At the PBE level, CrSeF (Cm) shows a computed band gap of 0.34 eV.
At the r²SCAN level, trigonal Co3 Ge1 Mn2 (P-3m1) shows a largest atomic moment of 3.11 μB, a magnetisation of 1.52 T, a size of the spin polarisation at Fermi level of 86 % and a lead of parallel spins over the best other order of 53 meV per magnetic atom.